Computed values

ordered Hf0.25Ti0.75O2 (space group I-42m) by r²SCAN => reciprocal of the direction-averaged inverse hole effective mass 1.480 m_e
(010)-oriented indium monosulfide surface (space group Pnnm), 10.7 Å film by GGA-PBE => avg. NN distance rNN 2.579 Å, vertical distance between the film's topmost and bottommost nuclei 7.819 Å, shortest interatomic contact 2.575 Å
In2Ga2Se3Te (space group Pm) by PET-MAD-S 1.6+D3(BJ) (machine-learned potential) => lowest zone-center optical phonon frequency (negative if imaginary) 43.52 cm⁻¹
(100)-oriented ordered Mg0.2Hg0.8Te surface (space group I-4m2), 4.6 Å film by GGA-PBE => E_vac − E_CBM 3.45 eV